DFT results

Compound  Space group  Theory  Remark  Excess enthalpy over a mechanical mixture of Imm2 In$_{4}$AuSb$_{5}$ and Imm2 In$_{4}$AuAs$_{5}$ [meV per atom]
AuIn$_{4}$Sb$_{2}$As$_{3}$  Imm2  DFT-LDA  doubtful: it includes the strain energy of another functional's geometry  2.095